Compound, Space group, Theory, Remark, Total magnetic moment per atom [μB per atom]
FePS3, C2/m, r2SCAN+rVV10, in its own antiferromagnetic order, 0.00
Y2C electride, R-3m, HSE06+D3, -, 0.12
LuNi2B2C, I4/mmm, PBE, -, 0.00
C15 TaV2, -, PBE, -, 0.00
trigonal RbFeMo2O8 (rubidium iron molybdate), "P-3m1, trigonal", r2SCAN, in its own antiferromagnetic order, 0.00
monoclinic CeWO4Cl, "Pc, monoclinic", PBEsol, -, 0.13
orthorhombic Fe7C3, "Pnma, orthorhombic", HSE06, it relaxed far from the starting structure; in its own antiferromagnetic order, 0.00
B2 LuIr, "Pm-3m, cubic", vdW-DF-cx, -, 0.00